| formula | symmetry | system | functional | remark | result |
|---|---|---|---|---|---|
| ferroelectric orthorhombic HfO₂ | - | Ti dopant on a Hf site (TiHf), N↑ − N↓ equivalent to 1 μB at q = -1 and 2 μB at q = -2 | HSE06 | such barriers missed their lab check, and real ones can be far lower | classical barrier for electron capture at charge state -1 (configuration-coordinate diagram) 0.00 eV; non-radiative electron-capture barrier by Marcus theory, starting from charge state -1 0.00 eV |
| α-Al₂O₃ | - | Sb dopant on an Al site (SbAl), N↑ − N↓ equivalent to 1 μB at q = -1 and 0 μB at q = -2 | HSE06 | such barriers missed their lab check, and real ones can be far lower | classical barrier for electron capture at charge state -1 (configuration-coordinate diagram) 0.02 eV; non-radiative electron-capture barrier by Marcus theory, starting from charge state -1 0.02 eV |
| diamond-cubic Ge | Fd-3m | Ga on Ge's site next to a vacancy of Ge, net spin 1 μB at charge -2 and 0 μB at charge -3 | HSE06 | less sure for a partly filled level; depends on the cell's size; such barriers missed their lab check, and real ones can be far lower | classical barrier for electron capture at charge state -2 (configuration-coordinate diagram) 0.10 eV; non-radiative electron-capture barrier by Marcus theory, starting from charge state -2 0.16 eV; Marcus-theory energy barrier to hole capture, initial charge -3 1.42 eV |
| InGaZnO4 | P2/m | P on O's site, with its cations ordered, on the O site with 3 In + 1 Zn neighbours at a mean 2.12 Å, net spin 1 μB at charge +6 and 0 μB at charge +5 | HISS | it has rearranged away from the named sites; one charge is never the lowest (negative U); an unsure charge correction; such barriers missed their lab check, and real ones can be far lower | classical barrier for electron capture at charge state +6 (configuration-coordinate diagram) 1.38 eV; non-radiative electron-capture barrier by Marcus theory, starting from charge state +6 0.83 eV; hole capture barrier E_b (classical, CCD, initial charge state q = +5) 0.01 eV; Marcus-theory energy barrier to hole capture, initial charge +5 0.01 eV |